First-principles data

According to DD-PBE0 on HSE06 geometries, a vacancy–Si defect pair (VLa–SiLa) in hexagonal La$_2$O$_3$ (charge -1, spin 1/2, about C1 symmetry, nucleus: La with 7 O at 2.37 to 3.04 Å, 3.04 Å from the atom with the most spin) (remark: this charge is never the stable one) has a local spin population from Voronoi analysis of 0.000 electrons.
At the r2SCAN+rVV10 with HSE06 band edges level, Be replacing Ga (BeGa) in tetragonal GaAlSb$_2$ in P$\bar{4}$m2, tetragonal (chemically ordered alloy) (remark: this method missed its lab check) shows a highest stable defect charge state of 0.00 e and a lowest stable defect charge state of -1 e.
At the HSE06 (partly with r2SCAN force constants) + T-matrix and Boltzmann transport level, P replacing O (PO) in monoclinic HfO$_2$ in P2$_1$/c, monoclinic (3-fold O site, q = -1, P relaxed off-site, 1e20 cm⁻³ defects, no phonon-carrier scattering, isotropic average) (remark: the same calculation in r2SCAN missed its lab check on dopants that give free carriers; the defect's scattering is probably a little low; the host's anharmonic force constants fit less well than usual) shows a relative decrease in lattice thermal conductivity κ$_L$ at 300 K of 23 % and an increase in inverse thermal conductivity at 300 K of 23 m K/kW.
According to optB88-vdW//rev-vdW-DF2, Al(CH$_3$)$_3$ adsorbed on the (111) surface of rhodium precovered with 1.3 hfac per nm² (1.57 nm² cell, hfac: hexafluoroacetylacetonate) (remark: the same calculation in rev-vdW-DF2 missed its lab check on clean surfaces; an adsorbed state may be short-lived) has a binding energy to the surface (negative if bound) of -2.38 eV.
At the optB88-vdW//rev-vdW-DF2 level, H$_2$ on Cp-precovered Mo(321) (2.4 Cp/nm²) (periodic surface cell of 1.67 square nanometres) (remark: the same calculation in rev-vdW-DF2 missed its lab check on clean surfaces; the layer has a lower arrangement that the search missed) shows a binding energy to the surface (negative if bound) of -0.41 eV.
According to r2SCAN-D4/SMD//B3LYP-D4, the Si–N bond-breaking reaction between HF and SiF$_3$-N(SiH$_3$)$_2$ (silicon nitride in the cluster approximation) under aqueous conditions (A-type (associative) path, +1 explicit H2O, 1 M etchant) (remark: this method missed its lab check) has a Gibbs free energy of the third intermediate (adduct) relative to the separated reactants at 25 °C of -16.4 kJ mol⁻¹ and a Gibbs free energy change from the separated reactants to the product complex at 25 °C of -36.6 kJ mol⁻¹.
At the ωB97X-D3(BJ) level, the gas-phase TS for protolytic formation of WO(CH$_3$O)$_2$F$_2$ from WO(CH$_3$O)F$_3$ and CH$_3$OH with release of HF (on the singlet potential energy surface) shows a d(H–F) of the forming bond of 1.16 Å and a Mayer bond order of the forming H-F bond of 0.49.
At the rev-vdW-DF2 level, substitutional Ga on one Al site 5.7 Å below the Al-terminated NiAl(100) surface shows a Ga z-coordinate relative to the top atoms of the clean slab (positive towards vacuum) of -5.73 Å, an off-centre displacement of the gallium atom of 0.00 Å, a shortest Ga–Ni distance of 2.49 Å, a shortest Ga–Al distance of 2.88 Å, an atoms-in-molecules (AIM) charge of gallium of 0.18 e and a maximum displacement of the host atoms of 0.01 Å.
At the r2SCAN molecular dynamics level, the recoil ejection of Cl from the surface of p(2×2)-reconstructed Ge(100) slab (initially adsorbate-free, tilted dimers) with HCl added at an areal density of 6.3 nm⁻² (PKA: outermost Cl with 1 Cl–Ge bond to the surface, E$_{PKA}$ = 4.796 eV, direction: outward normal, cell: 1.28 nm², temperature: 0 K, one trajectory) shows a peak retarding force on the recoiling chlorine atom of 2.44 eV/Å, an outward normal displacement of Cl at peak force of 0.60 Å, a polar ejection angle θ as the Cl clears the surface of 30 deg, an in-plane kinetic energy of Cl on leaving the surface of 0.15 eV, a kinetic energy of the substrate when Cl clears the surface of 0.40 eV and a displacement of the most displaced slab atom as the chlorine atom clears the surface of 1.39 Å.
At the r²SCAN level, near-interface oxygen vacancy in a-La$_2$O$_3$/a-HfO$_2$ (2.2 Å from interface 2 in a-HfO$_2$, coordinated by 4 Hf) (remark: one site in one model; a metastable level in HSE06; the glass itself may hold the carrier; the same calculation in HSE06 missed its lab check) shows a trap energy E$_T$ − E$_V$ for the 0/-1 transition, with respect to the a-La$_2$O$_3$ valence band of 3.32 eV and a trap energy E$_T$ − E$_V$ for the -1/-2 transition, with respect to the a-La$_2$O$_3$ valence band of 3.37 eV.
At the rev-vdW-DF2 level, the reaction HCl* → Cl* + H* on Ru/Si-terminated CsCl-type RuSi(110) precovered with 6.2 P per nm² (periodic surface cell of 0.97 square nanometres) (remark: this method missed its lab check on clean surfaces' barriers; it binds differently on the clean surface) shows a difference in gas-referenced transition-state energy between the covered and clean surfaces (covered − clean) of 0.19 eV.
According to HSE06 on r2SCAN geometries, an O atom (of a hydroxyl; neighbours Zn at 2.04 Å (which has 4 O), Zn at 2.08 Å (4 O), Zn at 2.15 Å (4 O); H at 0.983 Å; 0.98 Å from the defect) at interstitial H (charge +1; as a hydroxyl; nearest metals Zn at 2.4 Å, Zn at 2.5 Å, Zn at 2.5 Å, Ga at 3.0 Å and Zn at 3.0 Å) in a-GaZnO (Ga:Zn = 1:1) (remark: such values missed their lab check; a learned potential made the glass) has a ¹⁷O quadrupole coupling C_Q (eQV_zz/h) of -4.83 MHz and a η$_Q$ of 0.53.